B3LYP-D4/C-PCM run on fourth transition state in the aqueous cleavage of the Si-O bond of SiF3-OGa(OH)2(H2O) (a cluster model of a silicate of Ga) by OH⁻, 3 further explicit waters, etchant at 1 mol/L, associative path; at this point: Si-O breaks and H transfer (remark: the vibrations don't confirm a saddle) finished: internuclear distance of the scissile Si–O bond to the leaving group = 2.960 Å, imaginary frequency (absolute value) = 25 cm^-1
B3LYP-D4/C-PCM run on first transition state in the aqueous cleavage of the Si-O bond of Si(OH)3-OB(OH)2 (a cluster model of borosilicate glass) by HO2⁻ (keeping its O-O bond), 3 further explicit waters, etchant at 1 mol/L, associative path; at this point: Si-O forms finished: internuclear distance of the scissile Si–O bond to the leaving group = 1.688 Å, imaginary frequency (absolute value) = 148 cm^-1, bond-forming Si–O distance = 2.298 Å, angle between the forming bond and the leaving-group bond = 178 deg
B3LYP-D4/C-PCM run on third transition state in the aqueous cleavage of the Si-O bond of Si(OH)F2-OH by H2PO4⁻, 3 further explicit waters, etchant at 1 mol/L, associative path; at this point: Si-O breaks finished: internuclear distance of the scissile Si–O bond to the leaving group = 2.269 Å, imaginary frequency (absolute value) = 156 cm^-1
B3LYP-D4/C-PCM run on the first transition state in the aqueous cleavage of the Si-O bond of Si(OH)F2-OSiH3 (a cluster model of SiO2) by water, 1 further explicit water, in pure water, associative path; at this point: Si-O forms finished: internuclear distance of the scissile Si–O bond to the leaving group = 1.614 Å, imaginary frequency (absolute value) = 155 cm^-1, bond-forming Si–O distance = 2.274 Å, angle between the forming bond and the leaving-group bond = 81 deg
B3LYP-D4/C-PCM run on first intermediate in the aqueous cleavage of the Si-O bond of SiF3-OTi(OH)3 (a cluster model of a silicate of Ti) by H3PO4, 3 further explicit waters, etchant at 1 mol/L, associative path; at this point: adduct finished: internuclear distance of the scissile Si–O bond to the leaving group = 1.645 Å
B3LYP-D4/C-PCM run on second intermediate (IM2) in the aqueous-phase, H3PO4-promoted hydrolysis of the Si-N bond of silicon nitride modeled as the cluster Si(NH2)3-NH2, 3 further explicit waters, etchant at 1 mol/L, associative path; at this point: adduct finished: new Si–O bond length = 1.677 Å, ∠(new ligand–central atom–leaving group) = 91 deg
B3LYP-D4/C-PCM run on Si(OSiH3)2(OH)-OH + HF2⁻ + NH4⁺ (aq), TS3 of Si-O cleavage, SiO2 cluster model, 3 further explicit waters, etchant at 1 mol/L, its parts already together, associative path; at this point: Si-O breaks finished: internuclear distance of the scissile Si–O bond to the leaving group = 2.241 Å, imaginary frequency (absolute value) = 119 cm^-1
B3LYP-D4/C-PCM run on third transition state in the aqueous cleavage of the Si-O bond of Si(OH)F2-OSi(OH)3 (a cluster model of SiO2) by HO2⁻ (keeping its O-O bond), 3 further explicit waters, etchant at 1 mol/L, associative path; at this point: 3 H transfers finished: internuclear distance of the scissile Si–O bond to the leaving group = 1.795 Å, imaginary frequency (absolute value) = 598 cm^-1
B3LYP-D4/C-PCM run on fourth transition state in the aqueous cleavage of the Si-O bond of SiF3-OSi(OH)3 (a cluster model of SiO2) by H3PO4, 2 further explicit waters, etchant at 1 mol/L, associative path; at this point: Si-O breaks (remark: the vibrations don't confirm a saddle) finished: internuclear distance of the scissile Si–O bond to the leaving group = 2.556 Å, imaginary frequency (absolute value) = 21 cm^-1
B3LYP-D4/C-PCM run on the first transition state in the aqueous cleavage of the Si-O bond of SiF3-OSi(OH)3 (a cluster model of SiO2) by HF, 2 further explicit waters, etchant at 1 mol/L, associative path; at this point: Si-F forms and H transfer finished: internuclear distance of the scissile Si–O bond to the leaving group = 1.597 Å, imaginary frequency (absolute value) = 211 cm^-1, bond-forming Si–F distance = 2.269 Å, angle between the forming bond and the leaving-group bond = 84 deg
B3LYP-D4/C-PCM run on first intermediate in the aqueous cleavage of the Si-O bond of Si(CH3)2(OH)-OSi(OH)3 (a cluster model of a low-k organosilicate) by HF with H3PO4, 3 further explicit waters, etchant at 1 mol/L, its parts already together, associative path; at this point: adduct finished: internuclear distance of the scissile Si–O bond to the leaving group = 1.672 Å, new Si–F bond length = 1.746 Å, ∠(new ligand–central atom–leaving group) = 92 deg
B3LYP-D4/C-PCM run on second intermediate in the aqueous cleavage of the Si-O bond of Si(OH)3-OSi(NH2)3 (a cluster model of silicon oxynitride) by water, 3 further explicit waters, in pure water, associative path; at this point: adduct finished: internuclear distance of the scissile Si–O bond to the leaving group = 1.809 Å